Simulation summary

Formula & Space group & System & Theory & Remark & Result & measured \\
\hline
(11-20)-oriented α-GeTe surface & R3m & outermost layer half a layer of GeTe, subsurface GeTe, from the bulk band edges & HSE06 & - & electron affinity (EA) 3.92 eV & GeTe (R3m): electron affinity = 4.2 eV (2e+20 carriers per cm³, from Al-Al2O3-GeTe junction, tunnelling) \\
(0001)-oriented trigonal Mn$_{4}$B$_{2}$S$_{6}$O$_{25}$ surface & P-3 & outermost layer Mn, subsurface 3 O, from the bulk band edges & HSE06 & - & electron affinity (EA) 0.22 eV & - \\
zinc-blende SiC & - & nitrogen–vacancy complex (N$_{\mathrm{C}}$–V$_{\mathrm{Si}}$) & HSE06 & - & transition level ε(+/0) measured from the VBM 0.10 eV; transition level ε(+/0) measured down from the CBM 2.13 eV; transition level ε(0/-) measured from the VBM 1.59 eV; transition level ε(0/-) measured down from the CBM 0.64 eV & - \\
orthorhombic Sc$_{3}$GaTe$_{6}$ & Cmc2$_{1}$ & antisite gallium on the tellurium sublattice (Ga$_{\mathrm{Te}}$), 4a site at (0, 0.46, 0.8) & DD-RSH-CAM & further charges may be stable & transition level ε(3+/+) measured from the VBM 0.24 eV; transition level ε(3+/+) measured down from the CBM 0.81 eV; transition level ε(+/0) measured from the VBM 0.89 eV; transition level ε(+/0) measured down from the CBM 0.16 eV; transition level ε(0/-) measured from the VBM 0.94 eV; transition level ε(0/-) measured down from the CBM 0.11 eV & - \\
(001)-oriented tetragonal HfGeSe surface & P4/nmm & outermost layer Se, subsurface Hf & r²SCAN & - & directionally averaged tensile surface stress 3.4 N/m & - \\
spurrite (Ca$_{5}$Si$_{2}$O$_{8}$(CO$_{3}$)) & - & (010) face, outermost layer half a layer of Ca$_{4}$O$_{2}$, subsurface CaO$_{2}$, CaO$_{4}$, O$_{2}$C, SiO, Ca$_{2}$Si$_{2}$O$_{2}$, SiO, O$_{2}$C, CaO$_{4}$, CaO$_{2}$, Ca$_{4}$O$_{2}$ and CaO$_{2}$, from the bulk band edges & r²SCAN & - & electron affinity (EA) -0.26 eV & - \\
BaSb2 & P21/m & neutral Ba vacancy, Ba-rich & r²SCAN+rVV10 & - & ΔE$_{f}$ 3.58 eV & - \\
orthorhombic MnAl$_{6}$ & - & neutral manganese vacancy (V$_{\mathrm{Mn}}$), at the Mn-rich extreme & r²SCAN & - & formation energy before relaxation 2.11 eV; change in net magnetisation 1.4 Bohr magnetons & - \\
(110)-oriented tetragonal Sr$_{2}$CoAuN surface & P4/mmm & outermost layer half a layer of Sr, subsurface CoAuN & r²SCAN & - & surface energy σ 0.93 J/m2 & - \\
(10-10)-oriented hexagonal Y$_{3}$Mg$_{3}$RhPtCu surface & P-6 & outermost layer YMgCu, subsurface Mg and Rh and, on the other side, outermost layer Mg, subsurface Pt & r²SCAN & - & mean surface energy γ 1.14 J/m2; mean direction-averaged surface stress (tensile positive) 0.6 N/m & - \\
orthorhombic SnGeO$_{4}$ & Cmmm & germanium vacancy (V$_{\mathrm{Ge}}$) & r²SCAN with HSE06 band edges & - & transition level ε(3-/4-) measured from the VBM 2.52 eV; transition level ε(3-/4-) measured down from the CBM 0.45 eV & - \\
(110)-oriented cubic MnAl$_{10}$ surface & Fd-3m & outermost layer MnAl$_{5}$, subsurface 5 Al & r²SCAN & - & WF 4.34 eV & - \\
cubic Y2O3 & Ia-3 & Si on Y's site next to interstitial H & PBE0 & Si_Y–H_i(-2) has rearranged away from the named sites & binding energy (Si$_{\mathrm{Y}}$′ + H$_{\mathrm{i}}$′ -> (Si$_{\mathrm{Y}}$–H$_{\mathrm{i}}$)′′, isolated defects minus complex) -0.19 eV & - \\
InAsSe3 & Cmc21 & In vacancy, in the growth that favours it most & r²SCAN+rVV10 with HSE06 band edges & further charges may be stable & formation energy in the +3 charge state with the Fermi level at the valence band maximum 0.69 eV; formation energy in the +1 charge state with the Fermi level at the valence band maximum 0.85 eV; formation energy in the -1 charge state with the Fermi level at the valence band maximum 1.95 eV; formation energy in the -3 charge state with the Fermi level at the valence band maximum 2.43 eV & - \\
CuRhSnS4 & Imma & (110) surface, ending in half a plane of Cu over S, from the bulk band edges & r²SCAN & - & ionization energy 5.51 eV & - \\
(101)-oriented scheelite-type ScVO$_{4}$ surface & I4$_{1}$/a & outermost layer O, subsurface O, V and O, from the bulk band edges & HSE06 & - & ionization energy 10.29 eV & - \\
(010)-oriented orthorhombic MgTe$_{2}$O$_{5}$ surface & Pbcn & outermost layer MgO$_{3}$, subsurface 2 Te, from the bulk band edges & r²SCAN & - & ionization energy 6.09 eV & - \\
HfZr3N4 & R-3m & - & r²SCAN & - & density of states at the Fermi energy including spin-orbit interaction 0.30 per eV per atom; E$_{coh}$ with spin-orbit coupling 7.17 eV atom⁻¹ & - \\
monoclinic Zn$_{2}$Ge$_{2}$AsP$_{3}$ & C2 & erbium replacing zinc (Er$_{\mathrm{Zn}}$) & r²SCAN with HSE06 band edges & - & E$_{ZPL}$ (hole capture, initial charge 0) 1.56 eV; relaxation energy for hole capture in charge state 0 0.12 eV; mean phonon energy E$_{ph}$ for capture of a hole by the 0 charge state 30 meV; lower limit of the Huang-Rhys parameter for hole capture at q = 0 3.8; classical barrier height E$_{b}$ for nonradiative h⁺ capture at q = 0 4.51 eV; peak emission energy E$_{em}$ for hole capture at charge 0 (if radiative) 1.44 eV & - \\
monoclinic ZrMo$_{2}$O$_{8}$ & C2/m & carbon replacing oxygen (C$_{\mathrm{O}}$), crystallographic position 8j, x/a = 0.11, y/b = 0.24, z/c = 0.82 & r²SCAN+rVV10 with HSE06 band edges & - & transition level ε(+/0) measured from the VBM 2.87 eV; transition level ε(+/0) measured down from the CBM 1.42 eV & - \\
MgCu4In & F-43m & (100) surface, ending in half a plane of Mg over 2 Cu & r²SCAN & - & WF 3.95 eV & - \\
bixbyite In$_{2}$O$_{3}$ & - & zirconium–vacancy complex (Zr$_{\mathrm{In}}$–V$_{\mathrm{O}}$) & HSE06 & - & binding energy (Zr$_{\mathrm{In}}^{•}$ + V$_{\mathrm{O}}^{••}$ -> (Zr$_{\mathrm{In}}$–V$_{\mathrm{O}}$)$^{•••}$, isolated defects minus complex) -1.00 eV; binding energy (Zr$_{\mathrm{In}}^{•}$ + V$_{\mathrm{O}}^{•}$ -> (Zr$_{\mathrm{In}}$–V$_{\mathrm{O}}$)$^{••}$, isolated defects minus complex) -0.80 eV; binding energy (Zr$_{\mathrm{In}}^{•}$ + V$_{\mathrm{O}}^{•}$ + e⁻ -> (Zr$_{\mathrm{In}}$–V$_{\mathrm{O}}$)$^{•}$, isolated defects minus complex) -0.57 eV & - \\
elpasolite Cs$_{2}$NaErCl$_{6}$ & - & hydrogen in an interstitial position (H$_{\mathrm{i}}$), under the most favorable growth conditions for the defect & r²SCAN+rVV10 with HSE06 band edges & - & formation energy for E$_{F}$ in the middle of the band gap 2.47 eV & - \\
tetragonal Zr$_{2}$Zn & I4/mmm & neutral zirconium vacancy (V$_{\mathrm{Zr}}$), at the Zr-rich extreme & r²SCAN & - & formation energy before relaxation 2.70 eV & - \\